HSE06@PBE gives trigonal S₁₀Sn₄Zr in P3̄m1 (-0.8% biaxial strain in the (0001) plane) a calculated smallest direct gap of 2.318 eV.
LDA (VWN) predicts that rhombohedral As₂PbPt in R3m (at 4 GPa) has a density of states N(E) averaged over approximately E_F ± 0.2 eV of 0.455 states/eV per atom and a mean Fermi velocity ⟨v_F⟩ of 5.945 10⁵ m/s.
r²SCAN gives monoclinic ordered Si₀.₅Sn₀.₅ in Cm (-1.5% biaxial strain in the (001) plane) a lattice parameter along the a axis of 13.83 angstrom, a lattice constant b of 4.147 angstrom, a unit cell dimension c of 6.069 angstrom, a theoretical density of 4.625 g/cc, an avg. NN distance r_NN of 2.475 angstrom and a minimum first-shell distance around Si of 2.334 angstrom.
PET-OMat-S (machine-learned potential) gives IrNiSi in F-43m (on the lattice of CoNiSi) a c11 of 336.0 GPa, a c12 of 327.4 GPa and a c44 of -55.57 GPa.
GFN1-xTB (tight binding) predicts that trigonal Ga₃InN₃Sb in P3m1 (-2% biaxial strain in the (0001) plane) has an atomic volume of 15.1 A^3/atom.
PBE gives orthorhombic Al₇Nb₃Ru₂ in Fmmm a calculated E_gap of 0.00 eV.
r2SCAN+D4 gives trigonal Mg₂O₃Zn in P3̄m1 an atomic volume of 9.4 A^3/atom.
r²SCAN gives TlInClBr in P4mm (remark: doubtful) a harmonic average of the effective mass of holes over crystal directions of 0.305 m_0.